Computed values

| Crystal | Space group | System | Functional | Result |
|---|---|---|---|---|
| In$_{0.111}$Bi$_{1.889}$Se$_{3}$ | No. 166 | random alloy | r2SCAN+rVV10 | volume 29 Å3/atom |
| parawollastonite (calcium metasilicate) | - | carbon substitutional on oxygen, site 4e at 0.27 0.12 0.39 | r2SCAN with HSE06 band edges | no. of unpaired electrons for defect charge +4 0.00; no. of unpaired electrons for defect charge +3 1; no. of unpaired electrons for defect charge +2 0.00; no. of unpaired electrons for defect charge +1 1; no. of unpaired electrons for defect charge 0 2; no. of unpaired electrons for defect charge -1 1 |